Within DFT (r2SCAN), a neutral P-on-Ga antisite in InGaPSb (I212121) (32-atom cell) is found to have an average outward displacement of the defect's nearest neighbors of 0.000 Å and a max. displacement of host atoms of 0.073 Å.
The V(Li)⁰ defect in orthorhombic Li2FeAlO4 (Pmn2_1) (32-atom supercell) was studied in DFT-PBEsol, where its average outward displacement of the defect's nearest neighbors equals 0.153 Å and its max. displacement of host atoms equals 0.202 Å.
Within DFT (r2SCAN), the Vac(O)⁰ defect (next to 1 V) in orthorhombic Sr4MoVO8 (Cmmm) (28-atom supercell) is found to have an average outward displacement of the defect's nearest neighbors of 0.135 Å and a max. displacement of host atoms of 0.135 Å.
The V(Co)⁰ defect in hexagonal CaCo3B2 (P6/mmm) (36-atom supercell) was studied in DFT (r2SCAN), where its average outward displacement of the defect's nearest neighbors equals -0.082 Å and its max. displacement of host atoms equals 0.110 Å.